Computed values

crystal; space group; theory; result
monoclinic As₈Ni₈WZr₇; No. 6; r2SCAN meta-GGA; formation energy -0.83 eV atom⁻¹
tetragonal O₄PbZn₂; No. 91; r²SCAN+U; B_0 147 GPa
monoclinic K₆Nb₅O₂₈V₅; No. 8; r2SCAN meta-GGA; "mass density 3.58 g cm⁻³; energy relative to the most stable decomposition products 9 meV atom⁻¹; cohesive energy of the solid 5.86 eV atom⁻¹"
LiNb6In2B3Bi2; P-3m1; r2SCAN meta-GGA; net spin moment 0.00 μB/atom
La2CrO6; C2/c; r²SCAN+U; B_0 109 GPa
cubic Ca₃NTe(110) surface; No. 221; r2SCAN meta-GGA; E_vac − E_F 2.92 eV
cubic AlBa₂KO₄; No. 198; HSE06 hybrid DFT; calculated band-gap energy 5.02 eV
hexagonal lanthanum digermanide; No. 191; r²SCAN+rVV10; volume per atom 23.9 A^3/atom